{"formula": "trigonal Sc2Pd4GaAl", "sg": "P-3m1", "xc": "DFT (r2SCAN)", "L*": 68, "a* coordinate in CIELAB color space": 9, "CIE b*": -8, "chroma C*": 12}
{"formula": "monoclinic MnAmI6", "sg": "C2/m", "xc": "r2SCAN+U+rVV10", "maximum spin moment within an atomic sphere [μB]": 5.90}
{"formula": "BiInS3", "sg": "P21/m", "xc": "r2SCAN+rVV10", "bulk modulus B_0 [GPa]": 41}
{"formula": "Y4GaC2S", "sg": "P-6m2", "xc": "DFT (r2SCAN)", "enthalpy of formation [eV per atom]": -0.97}
{"formula": "hexagonal SnTaTe2", "sg": "P-6m2", "xc": "r2SCAN+rVV10", "EFG tensor eigenvalue V_zz for Sn [×10²¹ V/m²]": 11.1, "η of the EFG at Sn": 0.00, "EFG tensor eigenvalue V_zz for Ta [×10²¹ V/m²]": -14.1, "η of the EFG at Ta": 0.00, "size of the Ta NMR quadrupolar coupling C_Q [MHz]": 1078, "highest zero-field quadrupole resonance frequency of the Ta nuclei [MHz]": 231}
{"formula": "tetragonal La4Sb2O", "sg": "I4/mmm", "xc": "r2SCAN+rVV10", "cell volume per atom [Å³/atom]": 28.8}
{"formula": "orthorhombic K2Se3 (dipotassium triselenide)", "sg": "Cmc21", "xc": "r2SCAN+rVV10", "C44 [GPa]": 10.9, "C55 [GPa]": 15.2, "C66 [GPa]": 11.8}
{"formula": "NiRuTeO6", "sg": "P-31c", "case": "99Ru Mössbauer spectrum", "xc": "DFT (r2SCAN)", "δ_IS (Ru, rel. to Ru metal) [mm/s]": -0.20, "Ru quadrupole interaction eQV_zz [mm/s]": 0.24, "EFG tensor eigenvalue V_zz for Ru [×10²¹ V/m²]": 3.10, "η of the EFG at Ru": 0.00}
{"formula": "ZnVP2O7", "sg": "P-1", "xc": "r2SCAN+U", "average net Bader charge per Zn atom [e]": 1.45, "average net Bader charge per V atom [e]": 1.60, "average net Bader charge per P atom [e]": 3.88, "average net Bader charge per O atom [e]": -1.54}
{"formula": "orthorhombic BaCeCuSe2S", "sg": "Cmcm", "xc": "r2SCAN+rVV10", "cell volume per atom [Å³/atom]": 25.8}
{"formula": "rhombohedral MnScSe3", "sg": "R-3", "xc": "DFT (r2SCAN)", "⟨V_Bader⟩(Mn) [Å3]": 11.4, "⟨V_Bader⟩(Sc) [Å3]": 10.8, "⟨V_Bader⟩(Se) [Å3]": 30.3}
{"formula": "triclinic Li2TlReBr8", "sg": "P-1", "xc": "hybrid DFT (HSE06)", "calculated E_g (direct) [eV]": 0.67}
{"formula": "Pd4PtAgAu2", "sg": "P4/mmm", "xc": "DFT (r2SCAN)", "average net Bader charge per Pd atom [e]": 0.05, "average net Bader charge per Pt atom [e]": -0.14, "average net Bader charge per Ag atom [e]": 0.23, "average net Bader charge per Au atom [e]": -0.14}
{"formula": "hexagonal Fe (elemental iron)", "sg": "P63/mmc", "xc": "DFT (r2SCAN)", "J_s [T]": 2.70, "spin polarization at E_F [%]": -64, "measured": "Fe (Im-3m): saturation magnetisation 2.16 T (99.9% Fe)"}
{"formula": "LaAu6Ga4", "sg": "P-6m2", "xc": "DFT (r2SCAN)", "electronic density of states N(E_F) with SO coupling [per eV per atom]": 0.35}
{"formula": "monoclinic Mn3Ti(PO4)4", "sg": "Pm", "xc": "r2SCAN+U", "C44 [GPa]": 27.4, "C55 [GPa]": 44.6, "C66 [GPa]": 24.8, "C15 [GPa]": -1.7, "C25 [GPa]": 2.6, "C35 [GPa]": -14.2}